{"compound": "AuCsCl2", "space_group": "#205", "method": "r²SCAN", "shear modulus [GPa]": 2, "Young's modulus of elasticity [GPa]": 5}
{"compound": "ZnRb3P2H", "space_group": "#8", "method": "DD-r2SCANH with spin-orbit coupling", "computed energy gap [eV]": 2.85}
{"compound": "V2La2O3Te2", "space_group": "#139", "method": "r²SCAN", "density [g cm⁻³]": 6.51, "formation energy ΔE_cp relative to the most competing phases [meV atom⁻¹]": 53, "E_coh [eV atom⁻¹]": 5.78}
{"compound": "α-TiNBr", "method": "rev-vdW-DF2", "density [g cm⁻³]": 4.28, "formation energy ΔE_cp relative to the most competing phases [meV atom⁻¹]": -28}
{"compound": "FeKO2", "space_group": "#122", "method": "PBE", "density [g cm⁻³]": 3.27, "E_coh [eV atom⁻¹]": 4.53}
{"compound": "Pb4BaSb2Te3", "space_group": "#166", "method": "optB86b-vdW", "volume [Å3/atom]": 34.9}
{"compound": "VCu3Se4", "space_group": "#215", "method": "r²SCAN", "optical dielectric constant calculated with r2SCAN": 8.02}
{"compound": "B2O3", "space_group": "#41", "system": "no spin", "method": "r²SCAN", "computed energy gap [eV]": 9.19, "experiment": "B2O3 (α, hexagonal, P3121): band gap 9.0 eV"}
{"compound": "KTcO(PO4)", "space_group": "P4122", "method": "r²SCAN", "maximum local magnetic moment [Bohr magnetons]": 1.42, "saturation magnetic polarisation J_s [T]": 0.00, "energy of the lowest non-ferromagnetic order relative to the ferromagnetic state [meV per magnetic atom]": -173}
{"compound": "double perovskite TaPrBa2O6", "space_group": "#12", "method": "HSE06", "remark": "4f levels left out", "computed energy gap [eV]": 5.13}
{"compound": "Cu2Sr5F12", "space_group": "#139", "method": "r2SCAN+rVV10", "magnetization M [Bohr magnetons per atom]": 0.00}
{"compound": "LiBO2", "space_group": "#115", "method": "r²SCAN", "density [g cm⁻³]": 2.94, "formation energy ΔE_cp relative to the most competing phases [meV atom⁻¹]": 167, "E_coh [eV atom⁻¹]": 5.76, "experiment": "LiBO2 (phase not stated): density 2.18 g/cm³ (298 K, monoclinic)"}
{"compound": "2H-WS2", "space_group": "P63/mmc", "method": "rev-vdW-DF2", "density [g cm⁻³]": 7.61, "formation energy ΔE_cp relative to the most competing phases [meV atom⁻¹]": -893, "experiment": "density 7.75 g/cm³ (tungstenite)"}
{"compound": "wurtzite InSb", "method": "HSEsol", "ΔH_f [eV atom⁻¹]": -0.19, "experiment": "InSb (zincblende, F-43m): formation enthalpy -30.5 kJ/mol (300 K)"}
{"compound": "PdBaLiSi", "space_group": "#129", "method": "r²SCAN", "magnetization M [Bohr magnetons per atom]": 0.00}
{"compound": "Nb2Rb2F11", "space_group": "#139", "method": "r²SCAN", "density [g cm⁻³]": 3.32, "E_coh [eV atom⁻¹]": 4.88}